{"formula": "amorphous HfO2 with 6.7 F per nm², with adsorbed C2H4", "case": "adsorbed as the whole molecule, 0.84 per square nanometre", "xc": "r²SCAN+rVV10", "remark": "one small patch, and a learned potential made the glass; the surface is metastable, as it has a lower form", "shortest bond from adsorbate C to surface Hf [Å]": 2.91, "largest change in C-C bond length on adsorption [Å]": 0.009, "largest change in C-H bond length on adsorption [Å]": 0.002}
{"formula": "silica", "case": "recoiling Si atom, low-quartz structure, struck atom bound to 4 O, 0 K box of 180 atoms, launched with 35.7 eV of kinetic energy ca. 3° off the [11-20] direction and 56° off a direct hit on a bonded atom, Si lying 4.9 Å ahead at a lateral offset of 0.3 Å, one simulation", "xc": "r²SCAN molecular dynamics", "potential energy over the perfect crystal's (at 415.09 fs) [eV]": 14.24}